{"compound": "thorium(III) chloride", "space_group": "P6_3/mmc", "method": "r²SCAN+rVV10", "density [g/cm³]": 4.32, "energy above competing phases [meV/atom]": 205, "cohesive energy [eV/atom]": 4.79, "states at Fermi level [per eV per atom]": 0.23}
{"compound": "Nb3C2 (niobium carbide)", "space_group": "P-3m1", "method": "r2SCAN", "density [g/cm³]": 7.68, "cohesive energy [eV/atom]": 7.48, "states at Fermi level [per eV per atom]": 0.51}
{"compound": "LuRhSe3 (lutetium rhodium selenide)", "space_group": "Pnma", "method": "r2SCAN", "formation energy [eV/atom]": -1.2}
{"compound": "KTlAg2S2 (potassium thallium silver sulfide)", "space_group": "P4/nmm", "method": "an optimally tuned hybrid with spin-orbit coupling", "computed band gap [eV]": 1.3}
{"compound": "AuHg2S2F", "space_group": "P2_1", "method": "r²SCAN+D4", "volume [Å³/atom]": 22}
{"compound": "SnGe8Si", "space_group": "Cm", "system": "spin polarization neglected", "method": "r2SCAN", "density [g/cm³]": 5.12, "cohesive energy [eV/atom]": 3.87}
{"compound": "Cs2Pt3Se4 (cesium platinum selenide)", "space_group": "Fmmm", "method": "PBE", "volume [Å³/atom]": 31}
{"compound": "NbVO4 (niobium vanadium oxide)", "space_group": "P2_12_12_1", "method": "r2SCAN", "volume [Å³/atom]": 11}
{"compound": "Mg2CdZnS4 (magnesium cadmium zinc sulfide)", "space_group": "Pm", "method": "HSEsol", "volume [Å³/atom]": 22}
{"compound": "Ba5O10H2", "space_group": "P1", "method": "r2SCAN", "computed least direct gap [eV]": 2.59}
{"compound": "Na3Ni2O5 (sodium nickel oxide)", "space_group": "P2_1/m", "method": "r²SCAN+U", "remark": "the magnetic order is undecided", "net magnetic moment [μB/atom]": 0.1}
{"compound": "Sr2Pd2Sb", "space_group": "C2/c", "method": "r²SCAN+rVV10", "formation energy [eV/atom]": -0.9}
{"compound": "BaNi2F6", "space_group": "Fm-3m", "method": "r2SCAN", "largest atomic moment [μB]": 1.68, "magnetisation [T]": 0.00, "lead of parallel spins over the best other order [meV per magnetic atom]": -118}
{"compound": "RuSeS", "space_group": "P2_13", "method": "r2SCAN", "net magnetic moment [μB/atom]": 0.0}
{"compound": "Rb2GeBr6", "space_group": "P-3m1", "method": "r²SCAN+rVV10", "net magnetic moment [μB/atom]": 0.0}
{"compound": "HfOClF", "space_group": "P42/mmc", "method": "r2SCAN", "volume [Å³/atom]": 20}
{"compound": "Zr5Te4", "space_group": "I4/m", "method": "r²SCAN+rVV10", "formation energy [eV/atom]": -1.0}
{"compound": "KRh2In4 intermetallic", "space_group": "P4/mmm", "method": "the learned potential PET-MAD, at its own relaxed structure and not DFT's", "volume, as a learned potential alone relaxes it [Å³ per atom]": 26.10, "formation energy, as a learned potential alone relaxes it [eV per atom]": -0.296, "energy above rivals, as a learned potential alone relaxes it [meV per atom]": 129}
{"compound": "trimagnesium diphosphide", "space_group": "P-3m1", "system": "start: r²SCAN", "method": "G₀W₀@r²SCAN", "least direct gap by G0W0 from r2SCAN [eV]": 3.04, "excess of the least direct gap over the band gap by G0W0 from r2SCAN [eV]": 0.76, "observed": "Mg3P2 (Ia-3): band gap 1.6 eV (approximate value)"}
{"compound": "RbAgHgTe2 (rubidium silver mercury telluride)", "space_group": "Cccm", "method": "HSEsol", "net magnetic moment [μB/atom]": 0.0}
{"compound": "cryolite-type sodium hexafluoroferrate(III)", "method": "r²SCAN+U", "remark": "the magnetic order is undecided", "largest atomic moment [μB]": 4.09, "magnetisation [T]": 0.00, "lead of parallel spins over the best other order [meV per magnetic atom]": 0.0}
{"compound": "Pt5SbTe3Se", "space_group": "R3m", "method": "r2SCAN", "formation energy [eV/atom]": -0.4}
{"compound": "He2NiMoF6", "space_group": "Fm-3m", "method": "r2SCAN", "formation energy [eV/atom]": -2.0}
{"compound": "Ruddlesden–Popper PbCs2I4", "method": "r²SCAN+rVV10", "density [g/cm³]": 4.41, "cohesive energy [eV/atom]": 2.81}
{"compound": "CoFe3O6 (cobalt iron oxide)", "space_group": "R32", "method": "r²SCAN+U", "volume [Å³/atom]": 10}
{"compound": "SrCd2Ga2 intermetallic", "space_group": "I4/mmm", "method": "r2SCAN", "net magnetic moment [μB/atom]": 0.0}
{"compound": "TiNi4Zn3 intermetallic", "space_group": "Im-3m", "method": "PBE", "net magnetic moment [μB/atom]": 0.0}
{"compound": "K7As3 (potassium arsenide)", "space_group": "P-6m2", "method": "HSE06", "net magnetic moment [μB/atom]": 0.0}
{"compound": "CsBiHgTe3 (cesium bismuth mercury telluride)", "space_group": "Cmcm", "method": "r²SCAN+rVV10", "net magnetic moment [μB/atom]": 0.0}
{"compound": "LiNa5Si2O7", "space_group": "P1", "method": "r2SCAN", "volume [Å³/atom]": 12}
{"compound": "Li4SrP2 (lithium strontium phosphide)", "space_group": "R-3m", "method": "DD-RSH-CAM with spin-orbit coupling", "computed excess of the least direct gap over the band gap by DD-RSH-CAM [eV]": 0.82}
{"compound": "CsCuCdSe2", "space_group": "I-4m2", "method": "r2SCAN", "remark": "the crystal is unstable", "energy given off on taking up O2 [eV per molecule]": 4.47}